Relaxed structures from a DFT study of a Ga vacancy near the interface of pseudomorphic Al0.5Ga0.5N on GaN(0001)

They can include metastable forms and reference structures, such as a clean host or a free molecule. Learned potentials proposed many of the starting structures, and made any amorphous part.

A periodic cell (Al80Ga239N320, charge -1, net moment 2 μB), relaxed in HSE06:
639
Lattice="12.7344 11.0283 0 -12.7344 11.0283 0 0 0 25.6158" pbc="T T T"
N -0.01 1.845 0.732
N -4.78 4.592 0.684
N -1.595 4.598 0.728
N 1.584 4.598 0.684
N 4.765 4.607 0.728
N -6.371 7.345 0.685
N -3.185 7.349 0.728
N -0.008 7.354 0.683
N 3.177 7.361 0.73
N 6.364 7.355 0.683
N -11.142 10.11 0.727
N -7.97 10.082 0.688
N -4.777 10.098 0.731
N -1.599 10.11 0.683
N 1.589 10.114 0.728
N 4.77 10.11 0.683
N 7.96 10.113 0.728
N 11.141 10.114 0.684
N -9.575 12.871 0.686
N -3.174 12.876 0.69
N 0.005 12.869 0.729
N 3.181 12.864 0.683
N 6.367 12.867 0.728
N 9.543 12.867 0.684
N -4.76 15.642 0.69
N -1.585 15.63 0.73
N 1.59 15.618 0.684
N 4.776 15.619 0.729
N -3.172 18.393 0.732
N 0.001 18.381 0.684
N 3.182 18.367 0.733
N -6.365 12.866 0.968
Ga -3.19 3.673 1.334
Ga 0.004 3.682 1.346
Ga 3.178 3.674 1.325
Ga -4.784 6.428 1.335
Ga -1.588 6.435 1.348
Ga 1.584 6.431 1.331
Ga 4.774 6.44 1.337
Ga -9.555 9.182 1.344
Ga -6.384 9.182 1.338
Ga -3.178 9.185 1.348
Ga -0.008 9.188 1.333
Ga 3.185 9.195 1.347
Ga 6.361 9.187 1.331
Ga 9.558 9.2 1.349
Ga -8.01 11.919 1.288
Ga -4.73 11.928 1.342
Ga -1.588 11.945 1.337
Ga 4.769 11.943 1.335
Ga 7.961 11.95 1.348
Ga 11.134 11.948 1.335
Ga -11.148 11.952 1.341
Ga 1.598 11.951 1.349
Ga -3.189 14.717 1.339
Ga 0.004 14.709 1.349
Ga 3.178 14.7 1.335
Ga 6.371 14.705 1.349
Ga -6.362 14.759 1.314
Ga -4.775 17.473 1.33
Ga -1.584 17.47 1.349
Ga 1.584 17.454 1.336
Ga 4.778 17.459 1.349
Ga -0.004 20.219 1.33
N -3.188 3.676 3.298
N -0.001 3.679 3.306
N 3.178 3.677 3.296
N -4.779 6.431 3.298
N -1.592 6.435 3.306
N 1.587 6.435 3.297
N 4.775 6.44 3.302
N -9.554 9.186 3.306
N -6.37 9.186 3.3
N -3.182 9.189 3.305
N -0.004 9.19 3.297
N 3.183 9.195 3.306
N 6.364 9.193 3.296
N 9.552 9.196 3.307
N -11.148 11.948 3.304
N -7.97 11.941 3.284
N -4.765 11.943 3.306
N -1.592 11.946 3.298
N 1.593 11.949 3.307
N 4.772 11.947 3.298
N 7.958 11.95 3.306
N 11.137 11.948 3.299
N -6.365 14.716 3.297
N -3.184 14.706 3.302
N 0.001 14.705 3.308
N 3.18 14.702 3.299
N 6.367 14.705 3.307
N -4.776 17.467 3.298
N -1.59 17.464 3.308
N 1.587 17.458 3.3
N 4.776 17.46 3.308
N -0.005 20.218 3.296
Ga -0.003 1.839 3.929
Ga -4.776 4.595 3.935
Ga -1.594 4.595 3.931
Ga 1.592 4.596 3.931
Ga 4.771 4.597 3.92
Ga -3.186 7.35 3.931
Ga -6.369 7.351 3.935
Ga -0.001 7.353 3.933
Ga 3.181 7.353 3.927
Ga 6.366 7.354 3.93
Ga -11.146 10.11 3.928
Ga -7.963 10.11 3.926
Ga -4.779 10.105 3.931
Ga -1.593 10.11 3.934
Ga 1.589 10.109 3.931
Ga 4.775 10.11 3.933
Ga 7.956 10.11 3.93
Ga 11.143 10.112 3.934
Ga -9.553 12.867 3.923
Ga -6.375 12.868 3.905
Ga -3.181 12.87 3.935
Ga -0.001 12.867 3.933
Ga 3.184 12.867 3.936
Ga 6.365 12.866 3.932
Ga 9.549 12.867 3.935
Ga -4.776 15.629 3.929
Ga -1.592 15.626 3.933
Ga 1.591 15.623 3.936
Ga 4.773 15.622 3.932
Ga -3.185 18.383 3.93
Ga 0 18.383 3.935
Ga 3.18 18.378 3.931
N -0.003 1.839 5.891
N -4.777 4.595 5.895
N -1.595 4.596 5.892
N 1.589 4.597 5.892
N 4.773 4.597 5.886
N -6.369 7.351 5.895
N -3.186 7.352 5.892
N -0.002 7.353 5.893
N 3.181 7.353 5.89
N 6.366 7.354 5.892
N -11.145 10.109 5.891
N -7.961 10.109 5.89
N -4.777 10.108 5.891
N -1.594 10.11 5.894
N 1.589 10.11 5.892
N 4.774 10.11 5.894
N 7.957 10.11 5.892
N 11.142 10.11 5.894
N -9.553 12.867 5.888
N -6.369 12.866 5.877
N -3.184 12.867 5.894
N -0.002 12.866 5.894
N 3.182 12.866 5.895
N 6.365 12.866 5.893
N 9.549 12.867 5.895
N -4.776 15.625 5.891
N -1.592 15.624 5.894
N 1.591 15.623 5.896
N 4.773 15.622 5.893
N -3.185 18.382 5.892
N -0.001 18.381 5.895
N 3.182 18.379 5.893
Ga -3.185 3.677 6.525
Ga -0.002 3.677 6.523
Ga 3.183 3.676 6.518
Ga -4.777 6.433 6.526
Ga -1.594 6.433 6.524
Ga 1.591 6.434 6.523
Ga 4.773 6.433 6.52
Ga -9.553 9.191 6.521
Ga -6.37 9.191 6.522
Ga -3.186 9.19 6.524
Ga -0.002 9.191 6.525
Ga 3.181 9.19 6.524
Ga 6.366 9.191 6.524
Ga 9.549 9.191 6.524
Ga -11.144 11.948 6.52
Ga -7.96 11.949 6.515
Ga -4.78 11.949 6.517
Ga -1.593 11.948 6.525
Ga 1.59 11.947 6.526
Ga 4.774 11.947 6.526
Ga 7.957 11.947 6.525
Ga 11.142 11.948 6.524
Ga -6.37 14.703 6.514
Ga -3.185 14.706 6.523
Ga -0.002 14.704 6.526
Ga 3.182 14.704 6.526
Ga 6.365 14.704 6.526
Ga -4.777 17.463 6.522
Ga -1.594 17.463 6.525
Ga 1.59 17.462 6.525
Ga 4.773 17.461 6.525
Ga -0.001 20.22 6.524
N -3.185 3.676 8.484
N -0.002 3.676 8.484
N 3.182 3.677 8.478
N -4.777 6.433 8.484
N -1.594 6.433 8.485
N 1.59 6.434 8.482
N 4.773 6.434 8.482
N -9.553 9.19 8.483
N -6.369 9.19 8.481
N -3.185 9.19 8.485
N -0.002 9.191 8.483
N 3.182 9.19 8.485
N 6.366 9.191 8.483
N 9.549 9.191 8.485
N -11.145 11.947 8.482
N -7.96 11.948 8.476
N -4.778 11.947 8.48
N -1.593 11.947 8.483
N 1.59 11.947 8.486
N 4.774 11.947 8.484
N 7.957 11.947 8.486
N 11.141 11.948 8.483
N -6.369 14.704 8.478
N -3.185 14.705 8.481
N -0.002 14.704 8.486
N 3.182 14.704 8.485
N 6.365 14.704 8.487
N -4.777 17.462 8.481
N -1.594 17.462 8.486
N 1.59 17.461 8.484
N 4.773 17.461 8.486
N -0.002 20.219 8.483
Ga -0.002 1.838 9.117
Ga -4.776 4.596 9.117
Ga -1.594 4.595 9.118
Ga 1.592 4.596 9.113
Ga 4.773 4.594 9.113
Ga -6.368 7.353 9.115
Ga -3.186 7.352 9.118
Ga 0 7.352 9.115
Ga 3.181 7.351 9.117
Ga 6.366 7.353 9.114
Ga -11.145 10.109 9.116
Ga -7.96 10.111 9.112
Ga -4.779 10.11 9.115
Ga -1.593 10.11 9.116
Ga 1.589 10.108 9.119
Ga 4.775 10.11 9.116
Ga 7.956 10.108 9.118
Ga 11.142 10.11 9.115
Ga -9.551 12.867 9.11
Ga -6.371 12.866 9.113
Ga -3.185 12.867 9.113
Ga -0.003 12.866 9.119
Ga 3.183 12.867 9.117
Ga 6.364 12.865 9.12
Ga 9.55 12.867 9.116
Ga -4.777 15.624 9.111
Ga -1.595 15.623 9.118
Ga 1.591 15.624 9.117
Ga 4.773 15.623 9.119
Ga -3.187 18.38 9.117
Ga -0.001 18.382 9.116
Ga 3.181 18.38 9.117
N -0.004 1.837 11.077
N -4.775 4.596 11.074
N -1.596 4.594 11.078
N 1.592 4.596 11.07
N 4.771 4.594 11.074
N -6.367 7.353 11.072
N -3.188 7.351 11.079
N 0.001 7.353 11.072
N 3.18 7.351 11.077
N 6.368 7.353 11.071
N -11.147 10.108 11.076
N -7.958 10.111 11.069
N -4.779 10.108 11.076
N -1.591 10.11 11.073
N 1.588 10.107 11.079
N 4.776 10.11 11.073
N 7.955 10.108 11.079
N 11.143 10.111 11.073
N -9.55 12.867 11.068
N -6.371 12.865 11.073
N -3.183 12.867 11.07
N -0.004 12.864 11.079
N 3.184 12.867 11.074
N 6.363 12.864 11.08
N 9.551 12.867 11.073
N -4.775 15.625 11.069
N -1.596 15.622 11.078
N 1.593 15.624 11.073
N 4.771 15.622 11.079
N -3.188 18.379 11.077
N 0.001 18.382 11.073
N 3.18 18.379 11.078
Ga -3.187 3.675 11.717
Ga 0.001 3.677 11.704
Ga 3.18 3.674 11.713
Ga -4.779 6.432 11.716
Ga -1.591 6.434 11.706
Ga 1.588 6.431 11.716
Ga 4.776 6.433 11.703
Ga -9.55 9.192 11.704
Ga -6.371 9.19 11.714
Ga -3.184 9.191 11.705
Ga -0.004 9.188 11.716
Ga 3.184 9.19 11.706
Ga 6.363 9.188 11.716
Ga 9.551 9.191 11.706
Ga -11.142 11.949 11.703
Ga -7.963 11.946 11.713
Ga -4.776 11.949 11.703
Ga -1.596 11.946 11.716
Ga 1.592 11.948 11.706
Ga 4.772 11.945 11.717
Ga 7.96 11.948 11.707
Ga 11.139 11.946 11.716
Ga -6.367 14.705 11.702
Ga -3.188 14.703 11.714
Ga 0 14.705 11.705
Ga 3.18 14.703 11.717
Ga 6.368 14.705 11.707
Ga -4.779 17.46 11.714
Ga -1.592 17.463 11.705
Ga 1.588 17.46 11.716
Ga 4.775 17.463 11.705
Ga -0.003 20.218 11.716
N -3.215 3.658 13.684
N 0.03 3.694 13.658
N 3.152 3.659 13.679
N -4.807 6.415 13.683
N 1.561 6.416 13.682
N -1.562 6.451 13.659
N 4.805 6.451 13.656
N -9.521 9.208 13.657
N -6.398 9.173 13.681
N -3.154 9.208 13.658
N -0.031 9.172 13.683
N 3.213 9.207 13.659
N 6.336 9.173 13.682
N 9.581 9.208 13.659
N -7.99 11.93 13.678
N -1.623 11.93 13.682
N 4.744 11.929 13.684
N 11.112 11.93 13.683
N -11.113 11.965 13.656
N -4.746 11.965 13.655
N 1.622 11.964 13.66
N 7.989 11.965 13.66
N -6.338 14.722 13.654
N -3.215 14.687 13.681
N 0.03 14.722 13.659
N 3.152 14.686 13.684
N 6.397 14.722 13.66
N -4.807 17.444 13.68
N 1.561 17.444 13.683
N -1.562 17.48 13.658
N 4.805 17.479 13.659
N -0.031 20.201 13.682
Ga 0.003 1.839 14.279
Al -4.777 4.594 14.267
Ga -1.589 4.596 14.28
Al 1.59 4.594 14.265
Ga 4.777 4.596 14.278
Al -6.37 7.352 14.265
Ga -3.182 7.354 14.279
Al -0.002 7.351 14.266
Ga 3.186 7.352 14.28
Al 6.365 7.351 14.265
Ga -11.141 10.112 14.279
Al -7.962 10.11 14.264
Ga -4.775 10.112 14.279
Al -1.594 10.108 14.265
Ga 1.593 10.11 14.28
Al 4.773 10.107 14.267
Ga 7.96 10.11 14.28
Al 11.141 10.108 14.266
Al -9.552 12.866 14.264
Ga -6.366 12.868 14.277
Al -3.187 12.865 14.265
Ga 0.001 12.868 14.279
Al 3.181 12.865 14.267
Ga 6.369 12.867 14.28
Al 9.549 12.865 14.267
Al -4.779 15.622 14.264
Ga -1.591 15.625 14.278
Al 1.589 15.623 14.266
Ga 4.777 15.625 14.28
Ga -3.182 18.382 14.279
Al -0.002 18.38 14.266
Ga 3.185 18.383 14.279
N 0.029 1.855 16.235
N -4.808 4.576 16.161
N -1.563 4.611 16.236
N 1.559 4.576 16.158
N 4.803 4.611 16.231
N -6.4 7.333 16.159
N -0.033 7.333 16.161
N 6.334 7.333 16.159
N -3.156 7.368 16.235
N 3.212 7.368 16.235
N -11.114 10.127 16.234
N -7.993 10.091 16.156
N -4.748 10.126 16.234
N -1.625 10.09 16.159
N 1.62 10.125 16.237
N 4.743 10.089 16.162
N 7.987 10.125 16.237
N 11.11 10.091 16.161
N -9.584 12.848 16.156
N -3.217 12.847 16.159
N 3.151 12.847 16.162
N 9.518 12.847 16.161
N -6.339 12.883 16.23
N 0.028 12.883 16.235
N 6.395 12.882 16.237
N -4.809 15.605 16.156
N -1.563 15.641 16.233
N 1.559 15.605 16.161
N 4.804 15.639 16.236
N -3.155 18.397 16.235
N -0.033 18.363 16.16
N 3.212 18.398 16.235
Ga -3.193 3.67 16.808
Al 0.007 3.679 16.803
Ga 3.175 3.669 16.809
Ga -4.786 6.428 16.807
Al -1.587 6.436 16.803
Ga 1.583 6.426 16.809
Al 4.781 6.434 16.804
Al -9.545 9.195 16.803
Ga -6.38 9.186 16.805
Al -3.179 9.194 16.801
Ga -0.01 9.184 16.808
Al 3.189 9.191 16.804
Ga 6.358 9.182 16.809
Al 9.556 9.193 16.804
Ga -7.969 11.943 16.809
Ga -1.602 11.942 16.805
Al 1.596 11.95 16.803
Ga 4.766 11.94 16.808
Al 7.964 11.949 16.803
Ga 11.135 11.942 16.808
Al -11.135 11.951 16.804
Al -4.774 11.952 16.804
Al -6.363 14.706 16.803
Ga -3.194 14.701 16.803
Al 0.004 14.708 16.802
Ga 3.173 14.699 16.807
Al 6.372 14.707 16.803
Ga -4.786 17.455 16.808
Al -1.587 17.465 16.803
Ga 1.582 17.457 16.808
Al 4.78 17.465 16.802
Ga -0.008 20.215 16.809
N 0.034 3.696 18.695
N -1.558 6.452 18.696
N 4.81 6.452 18.693
N -9.517 9.211 18.693
N -3.149 9.209 18.693
N 3.217 9.209 18.696
N 9.585 9.21 18.696
N -11.107 11.967 18.694
N -4.744 11.969 18.695
N 1.626 11.966 18.695
N 7.993 11.966 18.696
N -6.333 14.723 18.689
N 0.034 14.724 18.694
N 6.401 14.723 18.696
N -1.557 17.483 18.695
N 4.809 17.48 18.694
N -3.216 3.658 18.765
N 3.151 3.657 18.759
N -4.808 6.414 18.764
N 1.56 6.415 18.764
N -6.401 9.17 18.758
N -0.033 9.172 18.765
N 6.336 9.17 18.766
N -7.991 11.93 18.758
N -1.622 11.928 18.761
N 4.744 11.927 18.765
N 11.111 11.93 18.764
N -3.213 14.688 18.756
N 3.152 14.685 18.764
N -4.807 17.444 18.761
N 1.56 17.443 18.764
N -0.03 20.202 18.765
Ga 0.013 1.843 19.34
Al -4.781 4.591 19.335
Ga -1.581 4.599 19.337
Al 1.59 4.589 19.339
Ga 4.786 4.595 19.347
Al -0.005 7.348 19.337
Al 6.361 7.343 19.341
Al -6.375 7.35 19.335
Ga -3.176 7.357 19.336
Ga 3.195 7.352 19.341
Ga -11.13 10.118 19.343
Al -7.965 10.112 19.344
Ga -4.772 10.113 19.328
Al -1.6 10.107 19.336
Ga 1.6 10.112 19.337
Al 4.77 10.103 19.337
Ga 7.967 10.111 19.338
Al 11.138 10.106 19.337
Al -9.552 12.863 19.347
Al -3.19 12.867 19.326
Ga 0.007 12.872 19.335
Al 3.178 12.862 19.335
Ga 6.376 12.87 19.336
Al 9.546 12.862 19.336
Al -4.784 15.617 19.337
Ga -1.585 15.63 19.337
Al 1.585 15.621 19.335
Ga 4.783 15.629 19.336
Ga -3.177 18.383 19.34
Al -0.005 18.379 19.336
Ga 3.192 18.389 19.338
Ga -6.369 12.876 19.355
N -4.811 4.573 21.227
N 1.554 4.577 21.227
N -6.403 7.326 21.226
N -0.037 7.334 21.228
N 6.333 7.328 21.231
N -7.991 10.084 21.221
N -1.63 10.091 21.229
N 4.74 10.087 21.228
N 11.11 10.091 21.227
N 3.149 12.844 21.226
N 9.514 12.846 21.227
N -9.586 12.85 21.223
N -3.213 12.853 21.213
N -4.799 15.604 21.215
N 1.558 15.602 21.226
N -0.032 18.363 21.227
N 0.029 1.858 21.296
N -1.564 4.613 21.296
N 4.801 4.611 21.289
N -3.155 7.369 21.296
N 3.214 7.369 21.297
N -11.109 10.129 21.3
N -4.749 10.121 21.283
N 1.62 10.127 21.297
N 7.989 10.126 21.297
N -6.339 12.885 21.302
N 0.031 12.885 21.295
N 6.397 12.882 21.296
N -1.556 15.645 21.295
N 4.805 15.637 21.296
N -3.151 18.401 21.296
N 3.214 18.394 21.294
Al -4.784 11.959 21.822
Ga -3.194 3.67 21.866
Al 0.008 3.68 21.869
Ga 3.181 3.664 21.874
Ga -4.789 6.427 21.865
Al -1.588 6.437 21.866
Ga 1.584 6.425 21.868
Al 4.783 6.423 21.882
Al -9.538 9.198 21.877
Ga -6.388 9.188 21.863
Al -3.186 9.196 21.865
Ga -0.014 9.185 21.866
Al 3.188 9.19 21.869
Ga 6.357 9.176 21.869
Al 9.559 9.194 21.868
Ga -1.607 11.947 21.863
Al 1.596 11.95 21.865
Ga 4.765 11.938 21.865
Al 7.964 11.949 21.867
Ga 11.136 11.944 21.867
Al -11.126 11.958 21.878
Al -6.356 14.704 21.933
Ga -3.199 14.705 21.865
Al 0.005 14.71 21.866
Ga 3.173 14.697 21.865
Al 6.372 14.706 21.866
Ga -4.785 17.443 21.88
Al -1.585 17.469 21.867
Ga 1.583 17.457 21.866
Al 4.779 17.463 21.866
Ga -0.005 20.217 21.869
Ga -7.961 11.948 21.959
N -4.516 11.843 23.69
N -6.305 14.885 23.739
N -3.22 3.657 23.825
N 0.029 3.703 23.764
N 3.142 3.659 23.827
N -4.812 6.408 23.825
N 1.551 6.418 23.826
N -1.56 6.454 23.762
N 4.793 6.476 23.77
N -9.536 9.162 23.767
N -6.411 9.151 23.823
N -3.151 9.201 23.763
N -0.039 9.174 23.825
N 3.211 9.219 23.763
N 6.332 9.176 23.826
N 9.592 9.227 23.762
N -8.14 11.827 23.819
N -1.61 11.934 23.825
N 4.741 11.928 23.824
N 11.097 11.934 23.825
N -11.148 11.975 23.768
N 1.63 11.969 23.761
N 7.99 11.969 23.762
N -3.2 14.704 23.826
N 0.038 14.725 23.762
N 3.149 14.68 23.824
N 6.402 14.721 23.762
N 1.551 17.428 23.824
N -4.779 17.482 23.833
N -1.548 17.491 23.762
N 4.808 17.468 23.762
N -0.035 20.201 23.827
Ga -0.004 1.846 24.39
Al -4.781 4.59 24.398
Ga -1.587 4.598 24.389
Al 1.596 4.591 24.396
Ga 4.819 4.561 24.372
Al -6.379 7.341 24.398
Ga -3.181 7.347 24.389
Al 6.362 7.342 24.392
Al -0.006 7.351 24.397
Ga 3.188 7.355 24.388
Ga -11.126 10.121 24.381
Al -7.986 10.117 24.388
Ga -4.8 10.07 24.403
Al -1.602 10.111 24.397
Ga 1.594 10.113 24.389
Al 4.77 10.105 24.397
Ga 7.964 10.112 24.388
Al 11.143 10.116 24.398
Al -9.536 12.847 24.384
Al -3.144 12.911 24.418
Ga 0.017 12.874 24.389
Al 3.182 12.862 24.398
Ga 6.371 12.867 24.39
Al 9.542 12.865 24.398
Al -4.796 15.632 24.39
Ga -1.581 15.641 24.389
Al 1.587 15.617 24.399
Ga 4.78 15.62 24.39
Ga -3.169 18.401 24.39
Al 0.001 18.384 24.398
Ga 3.18 18.367 24.392
